Compound & Case & Functional & Remark & Result \\
\hline
bare Si(001)-(2×1) surface with rebonded SB steps & reaction Ge2H6(g) → Ge2H5* + H* (dissociative adsorption) at two neighbouring rebonded atoms at a step's foot (bare Si and bare Si), A = 4.73 nm² per surface cell & transition-state theory on HSE06-D3(BJ)//r2SCAN+rVV10 & r2SCAN+rVV10 missed its lab check on barriers; other bonds change too; the steps were kept buckled, though a level form with spins is lower in some methods & log10(k/s⁻¹) from the adsorbed state at 400 °C 10.7; log10(k/s⁻¹) from the adsorbed state at 600 °C 11.0; log10(k/s⁻¹) from the adsorbed state at 800 °C 11.3; log10(k/s⁻¹) from the adsorbed state at 1000 °C 11.4 \\
Si(001)-(2×1):H surface, apart from the reacting sites & reaction CH3* + H* → CH4(g) (recombinative desorption) at facing atoms of two dimer rows (Ge-CH3 and Ge-H), A = 2.36 nm² per surface cell & transition-state theory on HSE06-D3(BJ)//r2SCAN+rVV10 & r2SCAN+rVV10 missed its lab check on barriers; a state with two lone dangling bonds may have a lower, spin-polarized form & common logarithm of the rate constant in s⁻¹ for going from the path's initial state over the barrier at 400 °C -4.8; common logarithm of the rate constant in s⁻¹ for going from the path's initial state over the barrier at 600 °C -0.7; common logarithm of the rate constant in s⁻¹ for going from the path's initial state over the barrier at 800 °C 1.9; common logarithm of the rate constant in s⁻¹ for going from the path's initial state over the barrier at 1000 °C 3.7 \\
otherwise H-covered diamond(001)-2×1 & reaction CH3* → CH2* + H* (decomposition of an adsorbed fragment; the group's H moves to a surface C atom that is bonded to its site) at the two atoms of one dimer (C-CH3 and bare C), A = 1.01 nm² per surface cell & transition-state theory on RPBE//r2SCAN+rVV10 & r2SCAN+rVV10 missed its lab check on barriers & base-10 logarithm of the barrier-crossing rate constant in s⁻¹ at 700 °C 5.6; base-10 logarithm of the barrier-crossing rate constant in s⁻¹ at 900 °C 6.8; base-10 logarithm of the barrier-crossing rate constant in s⁻¹ at 1100 °C 7.7 \\
alpha-cristobalite SiO2 (101) surface, single silanol coverage 4.9 /nm² & reaction O-Mg(C5H5)* + NH3 → O-Mg(NH2)* + CpH (co-reactant's ligand exchange; following O-H* + MgCp2 → O-Mg(C5H5)* + CpH; the grafted Mg is bonded to one O and one OH of the surface), A = 1.63 nm² per surface cell & transition-state theory on rev-vdW-DF2//r2SCAN+rVV10 & r2SCAN+rVV10 missed its lab check on barriers & log10(k/s⁻¹) from the adsorbed state at 400 °C 4.4 \\
GaN(10-10) passivated with NH2 on Ga and H on N, one on each top-layer atom & reaction N-H* + HfCl4 → N-HfCl3* + HCl (first ligand exchange), A = 0.99 nm² per surface cell & transition-state theory on r2SCAN+rVV10 & this method missed its lab check on barriers; a higher saddle may lie on the way; the products lie above the transition state & log10(k/s⁻¹) from the adsorbed state at 100 °C 0.2; log10(k/s⁻¹) from the adsorbed state at 200 °C 2.7; log10(k/s⁻¹) from the adsorbed state at 300 °C 4.4; log10(k/s⁻¹) from the adsorbed state at 400 °C 5.6 \\
bare Rh(111) & reaction NMe2* + H* → HNMe2 (ligand's removal by adsorbed hydrogen; following HNMe2 → NMe2* + H*), 0.99 nm² cell & transition-state theory on RPBE//r2SCAN+rVV10 & not checked against measurements; a higher saddle may lie on the way; its electronic state is in doubt; r2SCAN+rVV10's magnetism here may be an artefact; the products lie above the transition state & base-10 logarithm of the barrier-crossing rate constant in s⁻¹ at 100 °C 2.3; base-10 logarithm of the barrier-crossing rate constant in s⁻¹ at 200 °C 4.8; base-10 logarithm of the barrier-crossing rate constant in s⁻¹ at 300 °C 6.5; base-10 logarithm of the barrier-crossing rate constant in s⁻¹ at 400 °C 7.6 \\
clean Si(001)-2x1 & reaction C (second layer) + Si (top layer) → C (top layer) + Si (second layer) (direct exchange between the top two layers; the two bonded atoms swap places directly, with no adatom or vacancy to help), A = 2.36 nm² per surface cell & transition-state theory on RPBE//r2SCAN+rVV10 & not checked against measurements; a bare dimer is flat rather than buckled in some state; a structure isn't fully relaxed; its electronic state is in doubt & log10(k/s⁻¹) from an intermediate at 400 °C -0.6; log10(k/s⁻¹) from an intermediate at 600 °C 2.6; log10(k/s⁻¹) from an intermediate at 800 °C 4.6; log10(k/s⁻¹) from an intermediate at 1000 °C 6.0 \\
hydroxylated rutile SnO2(110), with 4.7 terminal OH and 4.7 bridging OH per nm² & reaction O-H* + MoO2Cl2 → O-MoO2Cl* + HCl (first ligand exchange), 1.29 nm² cell & transition-state theory on r2SCAN+rVV10 & this method missed its lab check on barriers; sensitive to the slab's thickness & log10(k/s⁻¹) from the adsorbed state at 400 °C 8.8 \\
clean Si(001)-(2×1) capped with a single atomic layer of Ge & reaction Sn (second layer) + Ge (top layer) → Sn (top layer) + Ge (second layer) (direct exchange between the top two layers; the two bonded atoms swap places directly, with no adatom or vacancy to help), A = 2.36 nm² per surface cell & transition-state theory on rev-vdW-DF2//r2SCAN+rVV10 & not checked against measurements; a bare dimer is flat rather than buckled in some state; its electronic state is in doubt & base-10 logarithm of the barrier-crossing rate constant in s⁻¹ at 400 °C 6.6; base-10 logarithm of the barrier-crossing rate constant in s⁻¹ at 600 °C 8.2; base-10 logarithm of the barrier-crossing rate constant in s⁻¹ at 800 °C 9.1; base-10 logarithm of the barrier-crossing rate constant in s⁻¹ at 1000 °C 9.8 \\
pristine Ag(111) surface & reaction MoO2Cl2 → MoO2Cl* + Cl* (dissociative adsorption), A = 1.15 nm² per surface cell & transition-state theory on r2SCAN+rVV10 & this method missed its lab check on barriers; the saddle may be that of another motion & common logarithm of the rate constant in s⁻¹ for going from the path's initial state over the barrier at 100 °C 11.2; common logarithm of the rate constant in s⁻¹ for going from the path's initial state over the barrier at 200 °C 11.4; common logarithm of the rate constant in s⁻¹ for going from the path's initial state over the barrier at 300 °C 11.6; common logarithm of the rate constant in s⁻¹ for going from the path's initial state over the barrier at 400 °C 11.7 \\
α-phase Al2O3(0001) surface after hydroxylation, with an areal density of bridging OH of 15.3 nm⁻² & reaction O-H* + (O)2AlEt* → (O)3Al* + C2H6 (later ligand exchange; following O-H* + AlEt3 → O-AlEt2* + C2H6 and then O-H* + O-AlEt2* → (O)2AlEt* + C2H6; the grafted Al is bonded to one Al, two O and one OH of the surface), A = 1.37 nm² per surface cell & transition-state theory on RPBE//r2SCAN+rVV10 & r2SCAN+rVV10 missed its lab check on barriers & base-10 logarithm of the barrier-crossing rate constant in s⁻¹ at 100 °C -15.7; base-10 logarithm of the barrier-crossing rate constant in s⁻¹ at 200 °C -9.8; base-10 logarithm of the barrier-crossing rate constant in s⁻¹ at 300 °C -6.0; base-10 logarithm of the barrier-crossing rate constant in s⁻¹ at 400 °C -3.3 \\
Mo(110) with 5.4×10¹⁴ Cl/cm² on its terrace & etch step *MoOCl2 + *Cl → MoOCl3(g) (the Mo is an adatom, and takes Cl from the terrace), surface area of 1.12 nm² per cell & transition-state theory on rev-vdW-DF2//r2SCAN+rVV10 & not checked against measurements; a structure isn't fully relaxed; the products lie above the transition state; the saddle may be that of another motion & log10(k/s⁻¹) from an intermediate at 25 °C 6.5; log10(k/s⁻¹) from an intermediate at 250 °C 9.2; log10(k/s⁻¹) from an intermediate at 600 °C 10.6 \\
otherwise clean InP(001)-2×4 with mixed dimers & reaction C2H5* + H* → C2H6(g) (recombinative desorption) at the two atoms of one dimer (In-C2H5 and P-H), 2.77 nm² cell & transition-state theory on rev-vdW-DF2//r2SCAN+rVV10 & r2SCAN+rVV10 missed its lab check on barriers; a higher saddle may lie on the way; the surface rearranged as it relaxed & base-10 logarithm of the barrier-crossing rate constant in s⁻¹ at 400 °C 2.1; base-10 logarithm of the barrier-crossing rate constant in s⁻¹ at 550 °C 4.0; base-10 logarithm of the barrier-crossing rate constant in s⁻¹ at 700 °C 5.4 \\
otherwise clean Ge (001)-2×1 surface with −1.5% in-plane lattice strain & reaction Cl* + H* → HCl(g) (recombinative desorption) at neighbouring atoms of two dimers in one row (Ge-Cl and Ge-H), A = 2.48 nm² per surface cell & transition-state theory on RPBE//r2SCAN+rVV10 & r2SCAN+rVV10 missed its lab check on barriers; the products lie above the transition state & base-10 logarithm of the barrier-crossing rate constant in s⁻¹ at 300 °C 3.3; base-10 logarithm of the barrier-crossing rate constant in s⁻¹ at 400 °C 4.7; base-10 logarithm of the barrier-crossing rate constant in s⁻¹ at 500 °C 5.8 \\
(110) face of germanium capped with hydrogen atoms & reaction H* + H* → H2(g) (recombinative desorption) at two bonded surface atoms (Ge-H and Sn-H), A = 1.36 nm² per surface cell & transition-state theory on HSE06-D3(BJ)//r2SCAN+rVV10 with a CCSD(T) cluster correction & r2SCAN+rVV10 missed its lab check on barriers; a higher saddle may lie on the way; the surface rearranged as it relaxed & base-10 logarithm of the barrier-crossing rate constant in s⁻¹ at 300 °C -4.6; base-10 logarithm of the barrier-crossing rate constant in s⁻¹ at 400 °C -1.9; base-10 logarithm of the barrier-crossing rate constant in s⁻¹ at 500 °C 0.2 \\
Si3N4(0001) (β phase) covered by NH2 at 6.0 per nm² and NH at 6.0 per nm² & etch step (*N)2(*NH)SiF + H2O(g) + H2O(g) → (*N)2SiF(OH)···*NH2 + H2O(g) (H2O adding across the Si-N back bond (to *NH), with a second H2O as the proton's relay), surface area of 1.50 nm² per cell & transition-state theory on ωB97M-V//r2SCAN+rVV10 & r2SCAN+rVV10 missed its lab check on barriers; a lower path may exist & log10(k/s⁻¹) from the adsorbed state at 25 °C -17.9; log10(k/s⁻¹) from the adsorbed state at 250 °C -5.3; log10(k/s⁻¹) from the adsorbed state at 600 °C 1.3 \\
clean (11-20)-oriented GaN surface & reaction Ge (adatom) + Ga (top layer) → Ge (top layer) + Ga (adatom) (an adatom's exchange into the top layer), A = 1.14 nm² per surface cell & transition-state theory on RPBE//r2SCAN+rVV10 & not checked against measurements & base-10 logarithm of the barrier-crossing rate constant in s⁻¹ at 700 °C 7.8; base-10 logarithm of the barrier-crossing rate constant in s⁻¹ at 900 °C 8.7; base-10 logarithm of the barrier-crossing rate constant in s⁻¹ at 1100 °C 9.4 \\
monoclinic HfO2(001) with a bridging hydroxyl coverage of 7.6 OH/nm² & reaction O-H* + O-Hf(NMe2)3* → (O)2Hf(NMe2)2* + HNMe2 (later ligand exchange; following O-H* + Hf(NMe2)4 → O-Hf(NMe2)3* + HNMe2; the grafted Hf is bonded to two O and one OH of the surface), A = 1.06 nm² per surface cell & transition-state theory on RPBE//r2SCAN+rVV10 & r2SCAN+rVV10 missed its lab check on barriers & base-10 logarithm of the barrier-crossing rate constant in s⁻¹ at 100 °C 8.8; base-10 logarithm of the barrier-crossing rate constant in s⁻¹ at 200 °C 9.7; base-10 logarithm of the barrier-crossing rate constant in s⁻¹ at 300 °C 10.3; base-10 logarithm of the barrier-crossing rate constant in s⁻¹ at 400 °C 10.8 \\
bare GaAs(110) surface & reaction MoO2Cl2 → MoO2Cl* + Cl* (dissociative adsorption), A = 1.35 nm² per surface cell & transition-state theory on HSE06-D3(BJ)//r2SCAN+rVV10 & r2SCAN+rVV10 missed its lab check on barriers & log10(k/s⁻¹) from the adsorbed state at 100 °C 9.2; log10(k/s⁻¹) from the adsorbed state at 200 °C 9.9; log10(k/s⁻¹) from the adsorbed state at 300 °C 10.3; log10(k/s⁻¹) from the adsorbed state at 400 °C 10.6 \\
hydroxylated monoclinic ZrO2(-111), with 4.5 bridging OH per nm² & reaction O-Zr(C5H5)(NMe2)2* + H2O → O-Zr(C5H5)(NMe2)(OH)* + HNMe2 (co-reactant's ligand exchange; following O-H* + ZrCp(NMe2)3 → O-Zr(C5H5)(NMe2)2* + HNMe2; the grafted Zr is bonded to two O of the surface), 1.33 nm² cell & transition-state theory on RPBE//r2SCAN+rVV10 & r2SCAN+rVV10 missed its lab check on barriers; a higher saddle may lie on the way; the barrier may be largely the molecule's release from another site & log10(k/s⁻¹) from the adsorbed state at 400 °C 1.1 \\
ZnF2(110) & ligand transfer F* + AlCl(CH3)2 → Cl* + AlF(CH3)2, which hands Cl to a top Zn atom (originally bonded to 5 F), surface area of 1.65 nm² per cell & transition-state theory on HSE06-D3(BJ)//r2SCAN+rVV10 & r2SCAN+rVV10 missed its lab check on barriers; a higher saddle may lie on the way; a lower path may exist; the products lie above the transition state & log10(k/s⁻¹) from the adsorbed state at 150 °C 7.2; log10(k/s⁻¹) from the adsorbed state at 250 °C 8.2; log10(k/s⁻¹) from the adsorbed state at 350 °C 8.8 \\